Computed values

| compound | space group | system | theory | ΔE_f [eV/atom] |
|---|---|---|---|---|
| MgZn2O3 | No. 156 | P3m1 order with 33% unlike pairs | DFT (PBE) | -1.85 |